Calculated properties

Formula	Space group	Method	Remark	Formation energy [eV atom⁻¹]
tetragonal In2Hf3Sr3C2	P-4m2	rSCAN	doubtful: it includes the strain energy of another functional's geometry	-0.09